crystal, space group, functional, "near-Fermi-level density of states (DOS, window half-width ≈ 0.4 eV) [states/eV per atom]"
TiS₂, "Pa-3, no. 205", DFT-HSE06, 0.245